First-principles data

monoclinic Ti3SiO8 [No. 12]
functional: r2SCAN
density: 4.253 g/cm³
mean distance to the nearest neighbour: 1.851 Å
lattice constant a: 8.941 Å
lattice constant b: 5.804 Å
lattice constant c: 4.510 Å
β of the conventional cell: 90.13 °

Pd3Au3Sn2 [Amm2]
functional: PBEsol
volume: 17.0 Å³/atom

γ-Nb4N3 [I4/mmm]
functional: LDA
density of states within about 0.2 eV of the Fermi level: 0.403 states/eV per atom

monoclinic Sn2GeSi [No. 6], uniaxially strained by -2% along [001]
functional: PBEsol
volume: 27.8 Å³/atom

trigonal MnCu6Fe2F18 [No. 150]
functional: PBE+U
formation energy: -2.12 eV/atom

rhombohedral RbScPBr [No. 160]
functional: HSE06
calculated band gap: 3.01 eV

Pb5STe4 [I4/mmm]
functional: PBE
formation energy: -0.41 eV/atom

delafossite PdCoO2 [R-3m], at 12 GPa
functional: PBEsol
density of states within about 0.2 eV of the Fermi level: 0.169 states/eV per atom
mean Fermi velocity: 5.015 10⁵ m/s

tetragonal HfGeO4 [No. 115]
functional: r²SCANh
calculated band gap: 2.39 eV

ZrTa2 [I4/mmm], +3% uniaxial strain along [001]
functional: LDA
volume: 18.7 Å³/atom

rhombohedral Zr2RuNiSi2 [No. 166]
functional: PBEsol
volume: 17.3 Å³/atom

tetragonal Gd2CuO4 [No. 139], biaxially strained by +3% in the (001) plane
functional: r2SCAN
largest spin moment on one atom: 6.751 μB
energy relative to the unstrained cell: 27.93 meV/atom
mean in-plane stress, positive in tension: 11.57 GPa